[PBEsol] TiMoN in Imma: longest distance from N to its first shell of neighbours = 2.128 Å
[PBEsol] orthorhombic Si2GeSn in Pmm2, #25: lattice constant a = 4.009 Å, lattice constant b = 4.088 Å, lattice constant c = 11.63 Å, density = 4.312 g/cm³, mean distance to the nearest neighbour = 2.446 Å
[PBEsol] C15 ZrV2 in Fd-3m, #227, +0.5% isotropic strain within the (110) plane: density of states within about 0.2 eV of the Fermi level = 1.862 states/eV per atom, energy relative to the unstrained cell = 0.207 meV/atom, mean in-plane stress, positive in tension = 0.293 GPa
[PBE] tetragonal In2GaAs3 in I-4m2, #119: bulk modulus = 52 GPa
[CHGNet 0.3.0 (machine-learned potential)] HfZr2SnO8 in Amm2, +1% biaxial strain in the (010) plane: volume = 12 Å³ per atom
[MACE-MPA-0 (machine-learned potential)] monoclinic CdZnW2O8 in P2, #3, -3% isotropic strain within the (001) plane: energy relative to the unstrained cell = 13.31 meV/atom, mean in-plane stress, positive in tension = -6.120 GPa
[PBEsol] orthorhombic SnSi5 in Imm2, #44, -3% isotropic strain within the (001) plane: longest distance from Sn to its first shell of neighbours = 2.561 Å, strain normal to the (001) plane = 2.525 %
[PBEsol] rhombohedral Al2O3 in R-3, #148: calculated smallest direct gap = 5.840 eV [expt.: Al2O3 (α (corundum), R-3c): band gap = 9.0 eV (approximate value)]
[PBEsol] VSe2, sheet: work function = 5.0 eV
[r2SCAN+rVV10] hexagonal Au2AgSn in P-6m2, #187 (remark: doubtful: it includes the strain energy of another functional's geometry): formation energy = 0.0 eV per atom
[r2SCAN] trigonal HfTe2 in P-3m1, #164, +2.4% strain along [0001], no Poisson relaxation: density of states within about 0.2 eV of the Fermi level = 0.223 states/eV per atom, mean Fermi velocity = 4.718 10⁵ m/s
[LDA] Sr2TiRuO6 in I4/m, +2.4% biaxial strain in the (001) plane: net magnetic moment = 0.2 μB per atom
[GLLB-SC] tetragonal BaFCl in P4/nmm, #129, -1% isotropic strain within the (100) plane: hole mass (harmonic mean over directions) = 1.838 m_e
[PBE+U] PbZnSSe in P3m1 (remark: without LO-TO splitting): highest zone-center phonon frequency = 266 cm⁻¹
[PBEsol] alpha-cristobalite SiO2, +2% strain along [110], no Poisson relaxation: mean electron effective mass = 0.55 electron masses [expt.: SiO2 (amorphous): electron mass = 0.5 m_e (film, tunnelling effective mass, thermally grown thin oxide, Fowler-Nordheim tunnelling)]
[r2SCAN] trigonal SnTiSe4 in P-3m1, #164: calculated band gap = 0.2 eV